DFT results

ωB97M-V//r2SCAN+rVV10 predicts that the etch reaction 1/2 In2O3(s) + 3 HCl(g) + TMEDA(g) → InCl3(TMEDA)(g) + 1.5 H2O(g) (TMEDA = tetramethylethylenediamine) of bulk solid In2O3 (space group Ia-3) (remark: only r2SCAN+rVV10 has a lab check's verdict; the last uptake includes an O atom's return to its site) has a ΔE_overall per atom removed of -2.15 eV.

HSE06 ΔSCF on r2SCAN geometries predicts that a Ga atom (neighbours O at 1.94, 1.95, 2.00 and 2.00 Å; H at 1.69 Å; nearest metal Zn at 2.91 Å; 1.69 Å from the defect) at an O vacancy holding two H (charge +2; as one H on metal and a hydroxyl; the missing O was bonded to 2 Ga and 1 Zn; nearest metals Ga at 1.9 Å, Ga at 1.9 Å, Zn at 2.6 Å, In at 3.6 Å and Ga at 3.8 Å) in amorphous InGaZnO4 of low density (5.24 g/cm³) (remark: not checked against measurements; a learned potential made the glass; without the cell's charged background, about 0.2 eV higher per unit of positive charge) has a Ga 2p core-level shift (CLS) from the mean Ga binding energy in the pristine film of 0.42 eV.

RPBE + dilute-defect thermodynamics predicts that a Hf antisite on the Si site in HfSi2 (space group Cmcm) (4c Si position, closest atom Si at 2.58 Å) (remark: not checked against measurements) has a low-T effective defect formation energy, E_f^eff, for the on-stoichiometry crystal of 4.10 eV.

DD-RSH-CAM + a hydrogenic model with r2SCAN's band mass gives Ag in an interstitial position in zincite (ZnO) (remark: a lower state may be missing; less sure for a partly filled d or f shell; the host's gap may be too wide; this method missed its lab check) a (1+/0) thermodynamic transition level above the valence band edge of 3.91 eV and a (1+/0) thermodynamic transition level below the conduction band edge of 0.03 eV.

RPBE//rev-vdW-DF2 gives an adlayer of atomic Ru on Ru/Si-terminated CsCl-type RuSi(110) (supercell area of 0.97 nm²) (remark: not checked against measurements) an E_f per adsorbate at 1.0 nm⁻² (average, referenced to bulk Ru) of 1.63 eV.

r2SCAN+rVV10 gives an O atom (in O2; bonded to O, and to C of the surface; accepting an H bond from O) of reacted O2 (turned into CH3O2 (with CH3 from the slab, on Si)) on (101) surface of α-cristobalite SiO2 bearing 2.4 trimethylsiloxy and 2.4 OH groups per square nanometer (at a coverage of 0.61/nm²) (remark: one of several forms of this termination; other products may be lower) a length of the O–O bond of 1.47 Å, an O–C bond length to the surface of 1.42 Å, a H···acceptor distance of the hydrogen bond accepted from O of 1.72 Å and a perpendicular height above the outermost heavy atom of the adsorbate-free substrate of -2.0 Å.

r2SCAN+rVV10 gives a free-standing (100) slab of polar orthorhombic (Pca21) ZrO2 with 6 cation layers (polar axis along c, under +1.5% biaxial strain, clean surfaces) (remark: not checked against measurements; it may have no barrier to the lower form; only metastable) an effective co-ordination number of cation layer 1, counting inwards from each face and averaging the two of 4.8, an effective co-ordination number of cation layer 2, counting inwards from each face and averaging the two of 5.9 and an effective co-ordination number of cation layer 3, counting inwards from each face and averaging the two of 6.3.

HSE06 hybrid DFT predicts that interstitial-type O defect near the boundary of a SiO2 layer on Si3N4 (2.9 Å from interface 1 in a-Si3N4, bonded to 2 Si for q = +1 and to 2 Si for q = -2) (remark: one site in one model; this method missed its lab check) has an isotropic 29Si hyperfine splitting constant of the atom bearing the most spin density, in the -1 charge state of -177.2 MHz.

LAK + Landauer transport gives the D022 Al3Ti(112) / 4 atomic planes of hcp Ru(0001) / D022 Al3Ti(112) junction (bottom-up layer order, 3:13:3 surface meshes in the common cell, largest strain 2.6%, in-plane misorientation of close-packed rows 19° between layers 1 and 2 and 19° between layers 2 and 3, twinned electrodes) (remark: the same calculation in r2SCAN missed its lab check on sharp joins of pure metals; an idealized interface) a RA of 2.76 fΩ m², a mean probability of electron backscattering at the interface of 58.8 % and a Landauer–Büttiker conductance per unit area of 0.2129 ×10¹⁵ S/m².

r2SCAN meta-GGA gives an O atom (bonded to 1 In and 2 Ga; 3.23 Å from the defect) at an O vacancy holding one H (charge -1; as H on metal; the missing O was bonded to 1 In and 2 Ga; nearest metals Ga at 1.5 Å, Ga at 1.7 Å, In at 2.7 Å, Zn at 3.1 Å and In at 3.5 Å) in amorphous In-Ga-Zn oxide (In:Ga:Zn = 1:3:2) (remark: not checked against measurements; a learned potential made the glass; metals trap two of the electrons, and in HSE06 such forms are almost never as stable as charge +1; without the cell's charged background, about 0.2 eV higher per unit of positive charge; with the core hole its sign may differ) an initial-state O 1s core-level binding energy shift relative to the O average in the defect-free film of -0.06 eV and a defect-induced initial-state shift in the O 1s binding energy of the same atom of -0.30 eV.

transition-state theory on rev-vdW-DF2//r2SCAN+rVV10 predicts that the reaction O-H* + MoCl5 → O-MoCl4* + HCl on β-Si3N4(0001) with 6.0 OH and 6.0 NH per nm² (1.50 nm² cell, gas at 10 Pa) (remark: this method missed its lab check on sticking probabilities; a higher saddle may lie on the way; includes a surface proton's move; the slab has a lower form) has an Arrhenius activation energy for reaction from the adsorbed state (250 °C) of 1.43 eV and a log10 of the forward rate constant from the adsorbed state (s⁻¹) at 250 °C of -0.6.

transition-state theory on rev-vdW-DF2 on r2SCAN+rVV10 geometries predicts that one Cl2 molecule in borophosphosilicate glass with three B and two P to 14 Si (modelled as Si28B6P4O75) (remark: not checked against measurements; the glass is a bond-switching model; may hold only below about 10^5 Pa; uncertain by an order of magnitude or more; a real film may be far more permeable; in some cells a lower path may be missing) has a log10 permeability in mol/(m s Pa) at 25 °C (dilute-gas limit, median of 5 cells) of -40.1.